According to DFT-r2SCAN, a free-standing 2.24 nm thick (110) film of W [Im-3m] (10 atomic layers) (remark: not checked against measurements) has an E − E_bulk per atom at 0 K of 0.314 eV/atom and an excess energy normalized by the nominal surface area at 0 K of 3.53 J/m2.

At the RPBE on rescaled r²SCAN geometries level, a free-standing (110) slab, 0.76 nm thick, of Cu [Fm3̄m, cubic] (6 atomic layers) (remark: not checked against measurements) shows an E − E_bulk per atom at 0 K of 0.261 eV/atom and an excess energy normalized by the nominal surface area at 0 K of 1.31 J/m2.

According to RPBE on rescaled r²SCAN geometries, an unsupported Ø 0.44 nm nanowire with [110] axial orientation, made of Rh [Fm3̄m, cubic] (3 atoms per repeat) (remark: not checked against measurements; the relaxation wasn't fully converged) has an E − E_bulk per atom at 0 K of 1.776 eV/atom and an excess energy normalized by the nominal surface area at 0 K of 2.23 J/m2.